Crystal & System & Functional & Remark & Result \\
\hline
hydroxylated hexagonal La2O3(0001), with 10.0 OH per nm² & reaction O-H* + MoCl5 → O-MoCl4* + HCl, 1.20 nm² cell & r²SCAN+rVV10 & the saddle covers only an earlier part of the step; the saddle covers only part of the step; the saddle may be that of another motion; the slab has a lower form; the surface has many forms, and lower ones may exist & d$_{TS}$(H–Cl) of the bond formed in the reaction 1.99 Å; d$_{TS}$(Mo–O) of the bond formed in the reaction 1.71 Å; O–H separation at the saddle point for the bond that breaks 1.01 Å; lower bound on the imaginary frequency of the transition state 38 cm-1 \\
2×1-reconstructed Ge(100) with both atoms of each dimer terminated by one H apiece & reaction Ge-H* + MoOCl4 → Ge-MoOCl3* + HCl, lateral cell area: 1.28 nm² & r²SCAN+rVV10 & - & d$_{TS}$(H–Cl) of the bond formed in the reaction 1.58 Å; d$_{TS}$(Mo–Ge) of the bond formed in the reaction 2.88 Å; Ge–H separation at the saddle point for the bond that breaks 1.85 Å; lower bound on the imaginary frequency of the transition state 104 cm-1 \\
Si$_{0.5}$Ge$_{0.5}$(100) carrying OH on the Si and H on the Ge of each dimer, alternately on either side of the row & reaction O-H* + HfCl4 → O-HfCl3* + HCl, lateral cell area: 1.22 nm² & r²SCAN+rVV10 & one random arrangement of the alloy & d$_{TS}$(H–Cl) of the bond formed in the reaction 1.43 Å; d$_{TS}$(Hf–O) of the bond formed in the reaction 1.99 Å; O–H separation at the saddle point for the bond that breaks 1.40 Å; Hf–Cl separation at the saddle point for the bond that breaks 2.72 Å; lower bound on the imaginary frequency of the transition state 447 cm-1; zero-point correction to the activation energy measured from the separated reactants -0.11 eV \\
hydroxylated rutile SnO$_2$(110) (4.7 terminal and 4.7 bridging OH per nm²) & reaction O-H* + MoO2Cl2 → O-MoO2Cl* + HCl, lateral cell area: 1.29 nm² & r²SCAN+rVV10 & sensitive to the slab's thickness & d$_{TS}$(H–Cl) of the bond formed in the reaction 1.44 Å; d$_{TS}$(Mo–O) of the bond formed in the reaction 1.95 Å; O–H separation at the saddle point for the bond that breaks 1.40 Å; Mo–Cl separation at the saddle point for the bond that breaks 2.78 Å; lower bound on the imaginary frequency of the transition state 504 cm-1; zero-point correction to the activation energy measured from the separated reactants -0.15 eV \\
Si(110) surface with each topmost Si atom capped by one hydrogen atom & reaction Si-H* + GeCl4 → Si-GeCl3* + HCl, lateral cell area: 1.25 nm² & r²SCAN+rVV10 & - & d$_{TS}$(H–Cl) of the bond formed in the reaction 1.80 Å; d$_{TS}$(Ge–Si) of the bond formed in the reaction 2.82 Å; Si–H separation at the saddle point for the bond that breaks 1.79 Å; Ge–Cl separation at the saddle point for the bond that breaks 2.61 Å; lower bound on the imaginary frequency of the transition state 821 cm-1 \\